compound	symmetry	case	theory	remark	surface energy per unit area [J/m2]
Ga<sub>2</sub>CoTi	Cmcm, no. 63	(001)-oriented surface, 6.2 Å film	GGA-PBEsol	-	2.01
Pt<sub>5</sub>Ir<sub>4</sub>	I4/mmm, no. 139	(100)-oriented surface, 16.5 Å film	PET-OMat-S (machine-learned potential)	-	2.09
SrPd2Sb2	P4/nmm	(100) surface, 6.9 Å film	PET-MAD-S 1.6 (machine-learned potential)	-	0.75
MoYN<sub>3</sub>	P2<sub>1</sub>/m, no. 11	(010)-oriented surface, 3.6 Å film	GGA-PBEsol	-	1.09
NiFe<sub>2</sub>W	I-4m2, no. 119	(100)-oriented surface, 7.2 Å film	r²SCAN+rVV10	doubtful: it includes the strain energy of another functional's geometry	3.24
ZrSc<sub>2</sub>YSb<sub>2</sub>	I4mm, no. 107	(100)-oriented surface, 8.3 Å film	HSE	doubtful: it includes the strain energy of another functional's geometry	1.20
InAg<sub>2</sub>Au<sub>3</sub>	P-6m2, no. 187	(11-20)-oriented surface, 7.4 Å film	SevenNet-l3i5 (machine-learned potential)	-	0.60
CrCs<sub>2</sub>F<sub>6</sub>	Fm-3m, no. 225	(110)-oriented surface, 12.6 Å film	SevenNet-l3i5 (machine-learned potential)	-	0.15
ordered Mg<sub>0.5</sub>Cd<sub>0.5</sub>Se<sub>0.5</sub>Te<sub>0.5</sub>	R3m, no. 160	(11-20)-oriented surface, 4.4 Å film	r²SCAN	-	0.30
niobium diarsenide	C2/m, no. 12	(100)-oriented surface, 12.2 Å film	r²SCAN	-	1.55
Cu<sub>2</sub>AgSrSb<sub>2</sub>	P-3m1, no. 164	(10-10)-oriented surface, 11.4 Å film	WC	doubtful: it includes the strain energy of another functional's geometry	1.03
ZrLu<sub>2</sub>O<sub>5</sub>	Cmcm, no. 63	(001)-oriented surface, 5.4 Å film	SevenNet-l3i5 (machine-learned potential)	-	1.34
ZnRhSr<sub>2</sub>	R3m, no. 160	(11-20)-oriented surface, 6.5 Å film	HSE12s	doubtful: it includes the strain energy of another functional's geometry	0.65
RuSrPF	P4/nmm, no. 129	(100)-oriented surface, 10.0 Å film	vdW-DF3-opt1	doubtful: it includes the strain energy of another functional's geometry	1.43
Zn<sub>3</sub>AuIr<sub>2</sub>	P4/mmm, no. 123	(110)-oriented surface, 4.4 Å film	r²SCAN+SOC	doubtful: it includes the strain energy of another functional's geometry	1.55
AuPt<sub>2</sub>Sr<sub>6</sub>	P-31m, no. 162	(10-11)-oriented surface, 9.5 Å film	r²SCAN	-	0.53